Computed values

vapor-phase ligand metathesis of TaH₃Br₂ with AlH₃ giving TaH₄Br and AlH₂Br by collision-limit rate theory on ωB97M-V//ωB97X-D3(BJ) (remark: not checked against measurements; no saddle was found, and the real rate may be far lower; the pair may be trapped as a complex) → common logarithm of an upper bound on the high-pressure-limit reaction probability per collision at 100 °C -4.5, common logarithm of an upper bound on the high-pressure-limit reaction probability per collision at 200 °C -3.3, common logarithm of an upper bound on the high-pressure-limit reaction probability per collision at 300 °C -2.6, common logarithm of an upper bound on the high-pressure-limit reaction probability per collision at 400 °C -2.0
reaction Hf(CH3)2(Cp)* → Hf(CH3)(Cp)* + CH3* on Hf/N-terminated HfN(100) by RPBE//rev-vdW-DF2 (remark: this method puts whole depositions too far uphill) → reaction energy for separately adsorbed reactants and products -0.03 eV
Zn₂SnO₄ (P₄₁₂₂) with 12.5% W substitution for Sn (1.5×10²¹ cm⁻³), neutral dopants on a regular lattice, r2SCAN cell of the dopant-free crystal, SOC off by LAK on r2SCAN geometries (remark: not checked against measurements; dopant states pin the Fermi level, so the carrier count is an estimate) → first moment of the minority-spin W d-derived conduction-band level, measured from the VBM 5.09 eV, minority-spin W d resonant band minimum in the conduction band relative to the VBM 4.57 eV, E_top of the minority-spin W d conduction-band level − E_VBM 5.85 eV, occupancy of the minority-spin W d level in the conduction band 0.0 %, W site projection of the spin-minority W d-derived conduction-band state 56 %
amorphous oxide of In and Ga in the atomic ratio 1:2, O atom (bonded to 1 In and 3 Ga; 3.52 Å from the defect) at an O vacancy (charge 0; the missing O was bonded to 2 Ga; nearest metals Ga at 1.6 Å, Ga at 1.7 Å, Ga at 2.6 Å, In at 3.3 Å and In at 3.5 Å) by DFT (r2SCAN) (remark: such values missed their lab check; a learned potential made the glass) → C_Q(¹⁷O) 2.73 MHz, asymmetry parameter η of the electric field gradient tensor 0.62
reaction Rh(CH2CHCHCH2)(Cp)* → Rh(cyclo[CCHCHCHCH])(CH2CHCHCH2)* + H* on Rh(111) precovered with 12.7 H per nm², supercell area of 1.57 nm² by harmonic transition-state theory on r2SCAN+rVV10//rev-vdW-DF2 (remark: the same calculation in rev-vdW-DF2 missed its lab check on clean surfaces' barriers; an adsorbate's ring lies on the surface, and has nearly left its metal; an adsorbed state may be short-lived; the barrier may be too high, as the path starts above the reactants' lowest state; the slab's lower magnetic state isn't used; may be too fast, as any rise to the separated fragments isn't counted) → log10 k_fwd (s⁻¹) at 200 °C -1.0, log10 k_fwd (s⁻¹) at 300 °C 1.7, log10 k_fwd (s⁻¹) at 400 °C 3.6
the product complex of the gas-phase abstraction Ni(tmeda)Cl2 + Cl → Ni(CH3N(CH3)CH2CHN(CH3)CH3)Cl2 + HCl, doublet; tmeda: tetramethylethylenediamine by PBE0-D3(BJ)//ωB97X-D3(BJ) (remark: not checked against measurements; spin-contaminated) → enthalpy at 298 K with respect to the infinitely separated reactants -115.4 kJ mol⁻¹
hexagonal boron nitride, Mg–Mg defect pair (Mg_B–Mg_B), at the measured lattice, charge 0, atom: Mg with 4 N at 1.98 to 2.24 Å, part of the defect by HSE06 ΔSCF on r2SCAN geometries (remark: such values missed their lab check, which had only other elements; the frozen core may make Mg's shifts 10 to 20% too large) → Mg 2p core-level shift with respect to Mg_B in the -1 charge state 2.75 eV
hydrogenated amorphous SiC with 42 atomic percent hydrogen (simulated as Si₄₀C₄₄H₆₀), reaction Si-H + CH3OH → Si-OCH3 + H2 of one molecule with one Si-H bond, for one reaction site picked to give a low-energy transition state, where H bonded to 1 Si is displaced from Si bonded to 1 H and 3 C, breaking a 1.49 Å bond by PBE0-D3(BJ) on r2SCAN+rVV10 geometries (remark: not checked against measurements; the glass is a bond-switching model) → ΔE(free molecule + empty glass → pre-reaction complex) -0.40 eV
gaseous GeF4(thf), name: tetrafluoro(tetrahydrofuran)germanium by binary-encounter-Bethe (BEB) theory on Hartree-Fock orbitals with an ωB97M-V threshold (remark: this method missed its lab check) → peak electron-impact total ionization cross section (TICS) 16.0 Å²
(OH + H)/Si₀.₅Ge₀.₅(100) (Si–OH and Ge–H on each dimer, alternate sides of the row), surface Ge atom (bonded to H, Si and Ge, and to C of the adsorbate; 1.4 Å below the adsorbate-free surface's top heavy atom) beside reacted hexafluoroacetylacetone (enol) (inserted into a surface Ge-Si bond), adsorbed at a surface density of 0.82 × 10¹⁴ per cm² by r2SCAN ΔSCF on r2SCAN+rVV10 geometries (remark: its lab check passed, but had no case like this; one random arrangement of the alloy; a 3p hole stands in for the 3d one; other products may be lower) → binding energy Eb of the germanium 3d5/2 level with respect to the vacuum level of the surface without adsorbates (calibrated to one measured line) 34.01 eV, Ge 3d5/2 BE shift from the substrate signal 0.69 eV, initial-state part of BE(Ge 3d5/2) − BE(substrate Ge 3d5/2) 0.37 eV, final-state (screening) contribution to the Ge 3d5/2 binding energy shift from the substrate line 0.32 eV
orthorhombic (Pca2_1) HfO₂(001) ferroelectric capacitor with Ti-terminated TiN(111) electrodes at zero bias, 8 cation planes thick, rock-salt TiN strained to fit the film, abrupt single-domain model, polarization counted from cubic fluorite, with 1/2 O removed and 1/2 N added for each outermost cation at its top interface, polarized away from the top interface by PBEsol with a finer k-mesh on r2SCAN+rVV10 geometries (remark: the same calculation in HSE06 missed its lab check) → electron barrier height for polarization directed away from the interface 1.35 eV, conduction-band offset from the electrode Fermi level (P toward the interface) 1.09 eV, φBp at the interface where P points from the electrode into the film 3.03 eV, p-type Schottky barrier with polarisation pointing towards the interface 3.29 eV
gas-phase EI fragmentation CF₃CHFCF₃ + e⁻ → [CF₃CHCF₃]⁺ (rearrangement ion) + F + 2e⁻, parent molecule: 1,1,1,2,3,3,3-heptafluoropropane by CCSD(T)//ωB97X-D3(BJ) → thermochemical threshold Eth(0 K) 14.05 eV
ordered Mg₀.₇₅Cd₀.₂₅Te (space group P4̄3m, No. 215), W dopant on a Cd site, alloy with ordered site occupancies by DD-RSH-CAM → shortest W–Te bond length, q = 0 2.77 Å, off-center displacement of W (charge state 0) 0.03 Å
Si(001)/SiO₂/HfO₂ stack, Si atom (bonded to 1 O at 1.68 Å and 3 Si at 2.39 to 2.49 Å; 1.3 Å from the defect's centre; 0.3 Å into the Si from the Si/SiO2 interface at the channel's upper face) at an O vacancy (charge 0; 0.1 Å into the amorphous SiO2 from the Si/SiO2 interface at the channel's upper face) in a stack by r2SCAN ΔSCF on HSE06 geometries (remark: atoms' shifts narrowly missed their lab check; one small model of the interface; the frozen core made Si's shifts 12% too large in test molecules) → Si 2p BE shift vs. the same atom without the defect -0.69 eV
SnSSe (S-Sn-Se from the bottom) on HfSe₂ bilayer in AbC BcA stacking, site letters run upward, cations lowercase and anions uppercase, layers constrained to equal in-plane lattice constants by HSE06 on r2SCAN+rVV10 geometries (remark: not checked against measurements) → VBM at Γ relative to the vacuum level above -5.831 eV, layer-resolved VBM weight (layer 1, numbered bottom to top) 100 %, layer-resolved VBM weight (layer 2, numbered bottom to top) 0.00 %, CB edge position (M point) vs. top vacuum level -4.924 eV, contribution of layer 1 from the bottom to the conduction band minimum 9 %, contribution of layer 2 from the bottom to the conduction band minimum 91 %
wurtzite GaN (space group P63mc), Os on Ga's site, charge 0, spin 1/2, about Cs symmetry, nucleus: Ga with 4 N at 1.95 to 1.96 Å, 3.19 Å from the atom with the most spin, mean of 2 alike by r2SCAN on HSE06 geometries → ⁶⁹Ga nuclear quadrupole coupling eQV_zz/h -3.11 MHz, net unpaired spin inside the atomic Voronoi polyhedron 0.005 electrons
gaseous SnCl2(SMe2), name: dichloro(dimethyl sulfide)tin by CCSD(T)//ωB97X-D3(BJ) (remark: not checked against measurements) → VIE 8.98 eV, first adiabatic ionization energy 8.55 eV, AEA to a weakly bound anionic complex of fragments 1.10 eV, VDE of the anionic complex of weakly interacting fragments 2.01 eV
ZrCl₄ on the unhydrogenated diamond(100) (2×1) surface with symmetric C–C dimers, molecular adsorption, coverage 0.99 nm⁻² by r2SCAN+rVV10 (remark: partly dissociated, with a bond stretched by over 18%) → d_min(Zr_ads-C_surf) 2.23 Å, d_min(Cl_ads-C_surf) 1.82 Å, largest change in Zr-Cl bond length on adsorption 0.443 Å
polar orthorhombic (Pca21) HfO₂ with Ca on 3.12% of the cation sites and Ta on 6.25% of the cation sites, fully relaxed, single Hf₂₉Ta₂CaO₆₄ SQS by DFT-LDA (remark: not checked against measurements) → a-axis length 5.183 Å, lattice parameter b 4.976 Å, lattice parameter c 4.999 Å
V_O–F complex near the o-HfO₂(100)/a-SiO₂ interface, at a depth of 0.3 Å in orthorhombic HfO₂, measured from interface 1 by DFT (r2SCAN) (remark: one site in one model; not checked against measurements) → passivation energy referenced to molecular F₂, negative when exothermic, with EF at mid-gap of orthorhombic HfO₂ -4.94 eV, passivation reaction energy (negative if exothermic) from HF, releasing 1/2 H2 (Fermi level at mid-gap of orthorhombic HfO2) -2.12 eV
GaSb (F-43m) at a substitutional S doping level of 5.5×10²⁰ cm⁻³ (Sb-site dopant fraction x = 3.12%), periodic doping, neutral charge state, lattice vectors held at pristine r2SCAN+rVV10 values, SOC off by LAK on r2SCAN geometries (remark: the same calculation in HSE06 missed its lab check) → calculated shift in band-gap energy when the undoped host is given as many electrons, balanced by a uniform positive background charge -0.005 eV
initially bare Ir(100), after adsorbing 10.2 F per nm², 1.18 nm² cell by r2SCAN+rVV10 → mean QTAIM (Bader) atomic charge of added F bonded to 2 Ir -0.57 e, mean F-Ir bond length for added fluorine bonded to 2 Ir 2.081 Å
orthorhombic Hf0.5Zr0.5O2(100) on amorphous SiO2, Hf atom (bonded to 2 F at 1.93 to 2.08 Å and 5 O at 2.06 to 2.40 Å; bonded to the added F; 1.1 Å into the orthorhombic Hf0.5Zr0.5O2 from the interface) at an O vacancy with added 2 F (charge +1; spin moment 1 μB; at the interface) in a stack by HSE06 ΔSCF (remark: atoms' shifts narrowly missed their lab check; one small model of the interface; the alloy is an ordered stand-in; the mean of any spin-split line; the frozen core made Hf's shifts 21% too large in test molecules) → ΔEB(Hf 4f) relative to the mean defect-free o-Hf₀.₅Zr₀.₅O₂ line 0.27 eV
α-cristobalite SiO2(101) with 4.9 F per nm², etch step (*O)2SiF2 + Cl(g) → (*O)SiClF2 + *O• (Cl• breaking the Si-O back bond, from the Si side; once the site has reacted with 1 HF), 1.63 nm² cell by r2SCAN+rVV10 (remark: this method missed its lab check on barriers; semilocal DFT tends to lower or remove radicals' barriers) → activation barrier relative to the adsorbed state 1.46 eV, backward reaction barrier 0.36 eV, effective barrier, defined as the largest rise from any state to a later state 1.46 eV
amorphous InGaZnO4 with 6.9 OH per nm², band of the W-F stretch of F bonded to W (mixed with the bend of OH bonded to two Zn; the lower in wavenumber of 2 such; 2 modes per cell) at the reacting site after the step O-H* + WF6 → O-WF5* + HF, 1.2 nm² cell by r2SCAN+rVV10 (remark: such values missed their lab check in r2SCAN+rVV10; one small patch, and a learned potential made the glass; the product may have lower forms) → harmonic vibrational frequency (intensity-weighted average) 631 cm⁻¹, harmonic frequency of the deuterated isotopologue (D replacing H) 590 cm⁻¹
Al_Hf point defect close to the interface of amorphous HfO₂ on amorphous Al₂O₃, 2.2 Å into the amorphous HfO2 from interface 2, at a site bonded to 6 O, Fermi level at the VBM of amorphous HfO2, against fcc Al and hcp Hf by DFT (r2SCAN) (remark: one site in one model; not converged with the cell's size; not checked against measurements) → formation energy of the defect with charge q = +1 3.44 eV, formation energy of the defect with charge q = 0 4.17 eV, formation energy of the defect with charge q = -1 4.82 eV
dimerized Si(100) (2×1) with a single Br chemisorbed on every dimer atom, one impact of a neutral 25 eV Ar atom, incidence 0° from the normal, target 0.1 Å from the centre of the widest open gap between the top atoms, straight path 1.90 Å from Si located 1.2 Å below the top and 0.15 Å from Si located 2.5 Å below the top, T_slab = 0 K by r2SCAN+rVV10 on r2SCAN geometries (remark: not checked against measurements; the slab is thin for this impact; not converged with the k-mesh; one trajectory, not a mean) → long-term energy change, relaxed Ar-bearing slab and sputtered species at rest, relative to the intact slab plus the free Ar projectile 11.11 eV
gaseous MgCp(NHtBu)⁻, doublet, anion of: (tert-butylamido)(cyclopentadienyl)magnesium by ωB97X-D3(BJ) (remark: the ion is at best metastable) → shortest distance from the central magnesium atom to a ligand carbon atom 2.439 Å, longest Mg–C distance from the central atom to a ligand 2.482 Å, Mg–N distance 1.963 Å, angle subtended at Mg by the cyclopentadienyl ring centre and the N atom 135 deg
4H-SiC (space group P63mc), C on Si's site next to Cl on C's site, in its lowest form at each charge by DFT (r2SCAN) (remark: its two charges lie on unlike sites or axes; not checked against measurements) → (3+/2+) triple donor level above the valence band 0.51 eV, dε(+3/+2)/dP, referenced to the VBM 1 meV/GPa, pressure coefficient of the (+3/+2) transition level relative to the conduction band, as depth below the CBM 1 meV/GPa
a free-standing (-111) film of 6 cation layers cut from monoclinic (P21/c) ZrO2, bare, doped with 1 Hf for Zr per 44 Å² cell, dopants in the second cation layer by LDA on r2SCAN+rVV10 geometries (remark: the same calculation in r2SCAN+rVV10 missed its lab check) → segregation energy from the film's middle (negative if favorable) -0.008 eV per Hf
rock salt ZnO with Y on 8.33% of the cation sites and compensating vacancies on 4.17% of the cation sites, stress-free, one quasi-random Zn42Y4O48 cell by DFT-LDA (remark: the same calculation in HSE06 missed its lab check) → calculated VBM–CBM gap (counting any defect levels) 1.4 eV
wurtzite ZnO (space group P63mc), Ag on Zn's site next to Na on Zn's site, charge -1, spin 1/2, about Cs symmetry, nucleus: O with 2 Zn at 1.92 Å, 1 Ag at 2.02 Å and 1 Na at 2.25 Å, 2.02 Å from the atom with the most spin by DD-PBE0 on HSE06 geometries (remark: sensitive to the k-mesh) → isotropic ¹⁷O HFCC -34.4 MHz, ¹⁷O dipolar hyperfine coupling T (A∥ = a_iso + 2T) -45.8 MHz, nuclear quadrupole coupling constant of ¹⁷O -5.76 MHz, net unpaired spin inside the atomic Voronoi polyhedron 0.282 electrons